crystal	space group	system	theory	integrated spin density summed over all B sites [electrons]	integrated spin density summed over all H sites [electrons]	integrated spin density summed over all N sites [electrons]	integrated spin density summed over all O sites [electrons]
h-BN	P63/mmc, hexagonal	complex of H in an interstitial position and a substitutional O impurity at the N site (H_i–O_N), experimental lattice parameters, q = +1, S = 1/2, approximately Cs symmetry	r²SCAN on HSE06 geometries	0.10	0.33	0.54	0.04